compound  symmetry  case  theory  remark  magnetic moment [μB per atom]
K₂RuCl₄Br₂  I4/mmm  -  r2SCAN meta-GGA  -  0.22
CoNiAl₆  R3m  -  GGA-PBEsol  -  0.18
CaBe2Ge2-type TbIr₂Si₂  -  -  MVS  -  1.25
Ti₂Ni  I4/mmm  (001) surface, 14.4 Å film  DFT-LDA  -  0.00
Ba₂CoB₂O₆  C2/m  (100) surface, 12.5 Å film  r2SCAN+rVV10  not the ground state  0.27
Eu2PBr  R-3m  -  HSEsol  -  3.50
IrCo₂Al  P4/mmm  (110) surface, 5.5 Å film  r2SCAN+rVV10  -  1.07
sanguite (potassium trichlorocuprate(II))  P2₁/c  -  r2SCAN meta-GGA  not the ground state  0.20
ScHfRuCo  P4mm  (110) surface, 8.9 Å film  r2SCAN meta-GGA  -  0.20
NpOI  P4/nmm  -  rVV10+SOC  -  1.24
CrNi₅  P-62m  (10-10) surface, 3.7 Å film  HSE06 hybrid DFT  -  1.35
Cr₂SbTe₆  P-31m  (11-20) surface, 7.0 Å film  HSE06 hybrid DFT  not the ground state  0.55